Computed values

At the PBEsol level, BaSb2Bi (space group C2/m) shows a density of states within about 0.4 eV of the Fermi level of 0.313 states/eV per atom and a highest zone-centre vibration of the computed cell of 154.1 cm⁻¹.

According to AM05, MnPt5 (space group P2/m, monoclinic) has a density of states within about 0.4 eV of the Fermi level of 1.012 states/eV per atom, a spin polarisation near the Fermi level of 21.91 % and a largest spin moment on one atom of 3.742 μB.

At the PBEsol level, Zr3Ti5N4 (space group Imm2, orthorhombic) shows a density of states within about 0.4 eV of the Fermi level of 0.540 states/eV per atom, a shear modulus (Hill average) of 113.3 GPa, a Young's modulus (Hill average) of 286.5 GPa, a highest zone-centre vibration of the computed cell of 611.4 cm⁻¹, an energy of mixing from Zr2N and Ti2N in the P42/mnm structure of 42.62 meV/atom and a Poisson's ratio (Hill average) of 0.265.

According to PBEsol+SOC, Fe2As2O7 (space group C2/m, monoclinic) has a density of states within about 0.4 eV of the Fermi level of 0.495 states/eV per atom, a largest spin moment on one atom of 3.628 μB and a largest orbital moment on one atom, in size of 0.067 μB.